{"compound": "tetragonal Be2SrPAs", "space_group": "I4mm", "method": "WC+SOC", "theoretical direct band gap [eV]": 0.561}
{"compound": "tetragonal GaNiRu2", "space_group": "P4/mmm", "method": "r²SCAN", "V/N [Å3/atom]": 12.8}
{"compound": "monoclinic Cu2AgFrTeSe", "space_group": "C2/m", "system": "superlattice period 2 + 2", "method": "PBEsol", "hole effective mass mh* harmonically averaged over directions [m0]": 0.519, "VRH shear modulus G [GPa]": 7.91, "isotropic Young's modulus in the Voigt–Reuss–Hill (VRH) scheme [GPa]": 20.46, "Hill-averaged Poisson ratio": 0.294, "longitudinal sound velocity vl (polycrystalline) [km s⁻¹]": 2.204, "vt (polycrystal) [km s⁻¹]": 1.191}
{"compound": "cubic GaZnScCa", "space_group": "F-43m", "method": "PBEsol", "V/N [Å3/atom]": 20.5}
{"compound": "rhombohedral IrNaF6", "space_group": "R-3", "system": "uniaxial strain ε = +3% along [1-100]", "method": "PBEsol", "DOS within ~0.2 eV of EF [states/eV per atom]": 0.962, "spin polarisation near the Fermi level [%]": -100, "highest spin magnetic moment among all atomic sites [μB]": 0.994, "ΔE vs. the undeformed cell [meV/atom]": 0.360, "uniaxial stress σ (positive in tension) [GPa]": 0.187}
{"compound": "cubic RhMnTiGe", "space_group": "F-43m", "system": "under biaxial strain of -0.8% in the (001) plane", "method": "LDA", "wavenumber of the lowest-lying optical phonon at the Brillouin zone centre (negative if imaginary) [1/cm]": 222.3}
{"compound": "monoclinic Ga3RhY2", "space_group": "Cm", "method": "PBEsol", "longitudinal sound velocity vl (polycrystalline) [km s⁻¹]": 4.674, "vt (polycrystal) [km s⁻¹]": 2.495, "Debye temperature from elastic constants [K]": 310.2}
{"compound": "tetragonal Pd5FeCo2", "space_group": "I4/mmm", "method": "r²SCAN", "net magnetization [μ_B/atom]": 1.14}
{"compound": "tetragonal GaBP2", "space_group": "P-4m2", "method": "PET-OMAD-S (machine-learned potential)", "formation enthalpy [eV per atom]": -0.22}
{"compound": "orthorhombic RhP", "space_group": "Pnma", "method": "PET-OMAD-S (machine-learned potential)", "V/N [Å3/atom]": 13.6}
{"compound": "InGa3P3As", "space_group": "Amm2", "system": "-1% uniaxial strain along [001]", "method": "HSE06", "theoretical direct band gap [eV]": 1.763, "ΔE vs. the undeformed cell [meV/atom]": 0.607, "uniaxial stress σ (positive in tension) [GPa]": -0.863}
{"compound": "monoclinic AuNbTa3", "space_group": "Cm", "method": "PBEsol", "DOS within ~0.4 eV of EF [states/eV per atom]": 0.888, "VRH shear modulus G [GPa]": 64.78, "isotropic Young's modulus in the Voigt–Reuss–Hill (VRH) scheme [GPa]": 175.8, "highest Gamma-point phonon wavenumber of the calculated cell [1/cm]": 210.1, "mixing energy relative to Ta4Au and Nb4Au in the I4/m structure [meV/atom]": -0.499, "Hill-averaged Poisson ratio": 0.356}
{"compound": "orthorhombic AlAgAu2", "space_group": "Immm", "method": "SevenNet-0 (machine-learned potential)", "wavenumber of the lowest-lying optical phonon at the Brillouin zone centre (negative if imaginary) [1/cm]": 71.76}
{"compound": "tetragonal RhIr2Fe", "space_group": "I-4m2", "system": "at 6 gigapascals", "method": "PBEsol+SOC", "DOS within ~0.2 eV of EF [states/eV per atom]": 1.071, "highest spin magnetic moment among all atomic sites [μB]": 2.541, "magnitude of the largest atomic orbital magnetic moment [μB]": 0.102}
{"compound": "zincblende SiGe", "system": "uniaxial strain ε = -0.5% along [110]", "method": "rSCAN", "theoretical energy band gap [eV]": 0.72, "experimental value": "Si0.5Ge0.5 (alloy, amorphous): optical gap 1.43 eV (film, hydrogenated a-Si,Ge:H, about 50 at.% Ge, magnetron sputtered, Tauc plot)"}
{"compound": "orthorhombic RuLa2Ge", "space_group": "Amm2", "method": "PET-OMat-S (machine-learned potential)", "formation enthalpy [eV per atom]": -0.55}